{"compound": "FH₃La₄Se₂Te₂", "space_group": "Cm", "method": "HSE06", "mean distance from H to its 3 nearest neighbours [Å]": 2.409, "mean distance from F to its 3 nearest neighbours [Å]": 2.423}